compound & space group & system & theory & result \\
\hline
La1 Sn1 Zn1 & P4/nmm & in the MgLaSn lattice & HISS+SOC & calculated bandgap energy 0.00 eV \\
Be1 Cd3 S2 Se2 & R3m & - & PBEsol & lowest zone-center optical phonon frequency (negative if imaginary) 28.77 cm^-1 \\